trigonal Sc2InAl3N6 [P3m1] was studied in DFT (r2SCAN), where its orientationally averaged effective hole mass (harmonic average) equals 0.660 m0.